DFT results

HSE06 with spin-orbit coupling where it matters, at 300 K predicts that YAP (YAlO₃) has an n-type DOS effective mass m_d* at the HSE06 level of 3.33 mₑ.
HSE06 with spin-orbit coupling where it matters, at 300 K gives ZnGa₂GeN₄ (Pmn2₁) an n-type DOS effective mass m_d* at the HSE06 level of 0.21 mₑ.
HSE06 with spin-orbit coupling where it matters, at 300 K gives Ba3In2WO9 (P-3m1) an n-type DOS effective mass m_d* at the HSE06 level of 7.87 mₑ.
HSE06 with spin-orbit coupling where it matters, at 300 K gives MgGa₂SnN₄ (I-42m) an n-type DOS effective mass m_d* at the HSE06 level of 0.19 mₑ.
HSE06 with spin-orbit coupling where it matters, at 300 K predicts that Mg2ZnO3 (Cmc21) has an n-type DOS effective mass m_d* at the HSE06 level of 0.35 mₑ.
HSE06 with spin-orbit coupling where it matters, at 300 K predicts that Ti₃SnO₈ (P2) has an n-type DOS effective mass m_d* at the HSE06 level of 1.64 mₑ.
HSE06 with spin-orbit coupling where it matters, at 300 K predicts that calcite-type InBO₃ has an n-type DOS effective mass m_d* at the HSE06 level of 0.46 mₑ.
HSE06 with spin-orbit coupling where it matters, at 300 K gives PrHfSbO₆ (P312) (remark: without spin-orbit coupling) an n-type DOS effective mass m_d* at the HSE06 level of 0.49 mₑ.
HSE06 with spin-orbit coupling where it matters, at 300 K gives Hg2CdZnS4 (I-4) (carriers: both) an n-type DOS effective mass m_d* at the HSE06 level of 0.13 mₑ and a valence-band DOS effective mass m_d* from HSE06 of 1.96 mₑ.
HSE06 with spin-orbit coupling where it matters, at 300 K gives HfZrO4 (P-4m2) (carriers: electrons) an n-type DOS effective mass m_d* at the HSE06 level of 1.03 mₑ.
HSE06 with spin-orbit coupling where it matters, at 300 K predicts that Zn₂InPN₄ (I-4) has an n-type DOS effective mass m_d* at the HSE06 level of 0.28 mₑ.
HSE06 with spin-orbit coupling where it matters, at 300 K predicts that pyrochlore Y₂Ti₂O₇ (Fd-3m) has an n-type DOS effective mass m_d* at the HSE06 level of 1.56 mₑ.
HSE06 with spin-orbit coupling where it matters, at 300 K predicts that Ba2TiSi2O8 (P4bm) has an n-type DOS effective mass m_d* at the HSE06 level of 6.89 mₑ.
HSE06 with spin-orbit coupling where it matters, at 300 K predicts that NdGa3(BO3)4 (R32) (remark: without spin-orbit coupling) has an n-type DOS effective mass m_d* at the HSE06 level of 0.60 mₑ.
HSE06 with spin-orbit coupling where it matters, at 300 K gives Sr₂AlNbO₆ (Fm-3m) an n-type DOS effective mass m_d* at the HSE06 level of 2.05 mₑ.
HSE06 with spin-orbit coupling where it matters, at 300 K predicts that Sr₃Nd₄O₉ (Cc) (remark: without spin-orbit coupling) has an n-type DOS effective mass m_d* at the HSE06 level of 1.95 mₑ.